| formula | system | theory | remark | result |
|---|---|---|---|---|
| the aqueous cleavage of the Ga-O bond of Ga(OH)2(H2O)-OSn(OH)3 (a cluster model of an oxide of In, Ga, Zn or Sn, such as IGZO or ITO) by acid hydrolysis with H3O⁺ | 3 further explicit waters, etchant at 1 mol/L, hydrolysis | LC-ωPBE-D3(BJ)/SMD//B3LYP-D4 | this method missed its lab check; the change with temperature is unreliable; a structure keeps a stray imaginary mode; the metal has fewer neighbors than in many solids, so may react far more easily than its film; the metal may hold too few waters; ωB97M-V's barriers on metals are below measured ones; forms with a further bridge, which can be much lower, were left out | common logarithm of the transition-state theory (TST) rate per bond per second in 1 molar etchant at 80 °C 5.9; common logarithm of the transition-state theory (TST) rate per bond per second in 1 molar etchant at 160 °C 7.2 |
| reaction of HF with Ge(SiH3)(OH)2–SiH3 (model compound for SiGe) that cleaves the Ge–Si linkage in aqueous solution | 4 further explicit waters, etchant at 1 mol/L, direct path with no adduct | LC-ωPBE-D3(BJ)/SMD//B3LYP-D4 | this method missed its lab check; the change with temperature is unreliable; ωB97M-V's barriers for Ge and SiGe are far above those from measured etch rates | common logarithm of the transition-state theory (TST) rate per bond per second in 1 molar etchant at 80 °C -12.8 |
| F⁻-mediated splitting of In(OH)2(H2O)-NHIn(OH)2(H2O) (InN model cluster) at its In–N bond under aqueous conditions | 3 further explicit waters, etchant at 1 mol/L, a path on which the metal first binds the new group | ωB97M-V/C-PCM//B3LYP-D4 | this method missed its lab check; the change with temperature is unreliable; the metal has fewer neighbors than in many solids, so may react far more easily than its film; the metal may hold too few waters; ωB97M-V's barriers on metals are below measured ones; forms with a further bridge, which can be much lower, were left out | common logarithm of the transition-state theory (TST) rate per bond per second in 1 molar etchant at 80 °C 4.3 |
| the aqueous cleavage of the Si-N bond of Si(OSiH3)2(NH2)-NHSiH3 (a cluster model of silicon oxynitride) by HF2⁻ with NH4⁺ | 3 further explicit waters, etchant at 1 mol/L, its parts already together, associative path | LC-ωPBE-D3(BJ)/SMD//B3LYP-D4 | this method missed its lab check; the change with temperature is unreliable; probably overstates the barrier, as another protonated group would leave first; ωB97M-V's Si-N barriers are far below those from measured etch rates | log10(k_Eyring/s⁻¹) per bond at 80 °C with 1 mol/L pre-associated etchant 7.1 |
| the aqueous cleavage of the Si-O bond of SiF3-OSiH3 (a cluster model of SiO2) by HF2⁻ | 2 further explicit waters, etchant at 1 mol/L, associative path | DLPNO-CCSD(T)/CBS//B3LYP-D4 plus ωB97M-V/SMD solvation | this method missed its lab check; the change with temperature is unreliable; rough, as its top isn't a saddle | common logarithm of the transition-state theory (TST) rate per bond per second in 1 molar etchant at 80 °C 7.2 |
| the aqueous cleavage of the Ti-O bond of Ti(OH)3-OTi(OH)3 (a cluster model of TiO2) by HF2⁻ | 3 further explicit waters, etchant at 1 mol/L, a path on which the metal first binds the new group | ωB97M-V/C-PCM//B3LYP-D4 | this method missed its lab check; the change with temperature is unreliable; the metal has fewer neighbors than in many solids, so may react far more easily than its film; the metal may hold too few waters; ωB97M-V's barriers on metals are below measured ones; forms with a further bridge, which can be much lower, were left out | common logarithm of the transition-state theory (TST) rate per bond per second in 1 molar etchant at 80 °C 8.6 |
| aqueous acid attack by H3O⁺ on cluster-modeled InN (InCl2(H2O)-NHIn(OH)2(H2O)) with hydrolytic In-N bond rupture | 3 further explicit waters, etchant at 1 mol/L, hydrolysis | r2SCAN-D4/SMD//B3LYP-D4 | this method missed its lab check; the change with temperature is unreliable; the metal has fewer neighbors than in many solids, so may react far more easily than its film; the metal may hold too few waters; ωB97M-V's barriers on metals are below measured ones; forms with a further bridge, which can be much lower, were left out | common logarithm of the transition-state theory (TST) rate per bond per second in 1 molar etchant at 80 °C 3.1; common logarithm of the transition-state theory (TST) rate per bond per second in 1 molar etchant at 160 °C 4.7 |
| F⁻-induced Ge–H bond scission in the SiGe model cluster GeH2(SiH3)–H in water | 3 further explicit waters, etchant at 1 mol/L, direct path with no adduct | ωB97M-V/SMD//B3LYP-D4 | this method missed its lab check; the change with temperature is unreliable; ωB97M-V's barriers for Ge and SiGe are far above those from measured etch rates | common logarithm of the transition-state theory (TST) rate per bond per second in 1 molar etchant at 80 °C -13.6 |
| the aqueous cleavage of the Ti-O bond of Ti(OH)3-OTi(OH)3 (a cluster model of TiO2) by acetic acid | 3 further explicit waters, etchant at 1 mol/L, a path on which the metal first binds the new group | PBE0-D3(BJ)/SMD//B3LYP-D4 | this method missed its lab check; the change with temperature is unreliable; rough, as its top isn't a saddle; B3LYP-D4 and ωB97M-V disagree, so the saddle may be misplaced; the metal has fewer neighbors than in many solids, so may react far more easily than its film; the metal may hold too few waters; ωB97M-V's barriers on metals are below measured ones; forms with a further bridge, which can be much lower, were left out | common logarithm of the transition-state theory (TST) rate per bond per second in 1 molar etchant at 80 °C 5.4 |
| the aqueous oxidation of the Si-H bond of Si(GeH3)3-H (a cluster model of SiGe) by H2O2 with HCl | 3 further explicit waters, etchant at 1 mol/L, its parts already together, one-step oxidation | ωB97M-V/C-PCM//B3LYP-D4 | this method missed its lab check; the change with temperature is unreliable; probably too high, as this functional overestimates saddles with a long O-O bond | log10(k_Eyring/s⁻¹) per bond at 80 °C with 1 mol/L pre-associated etchant -9.3 |
| NH3-assisted hydrolysis of the Si–N bond in the silicon nitride cluster model Si(NHSiH3)F2-NHSiH3 in aqueous solution | 3 further explicit waters, etchant at 1 mol/L, associative path | PBE0-D3(BJ)/SMD//B3LYP-D4 | this method missed its lab check; the change with temperature is unreliable; ωB97M-V's Si-N barriers are far below those from measured etch rates | common logarithm of the transition-state theory (TST) rate per bond per second in 1 molar etchant at 80 °C 5.1 |
| the aqueous cleavage of the Si-Si bond of SiH2-SiH2 in the ring SiH2(SiH2)5 (a cluster model of amorphous silicon) by F⁻ | 3 further explicit waters, etchant at 1 mol/L, associative path | PBE0-D3(BJ)/SMD//B3LYP-D4 | this method missed its lab check; the change with temperature is unreliable | common logarithm of the transition-state theory (TST) rate per bond per second in 1 molar etchant at 80 °C -3.7 |